First-principles data

We ran rev-vdW-DF2 on the conversion of adsorbed WOF4 and adsorbed silicon into adsorbed WOF3 and adsorbed SiF on W(110) and found that its W-F distance in the transition state (breaking bond) is 1.99 Å, its F-Si distance in the transition state (forming bond) is 2.22 Å, its magnitude of the transition state's imaginary frequency (rigid slab) is 124 cm-1, its net Bader charge on the adsorbate in the transition state is -1.79 e and its zero-point correction to the forward barrier is -0.02 eV.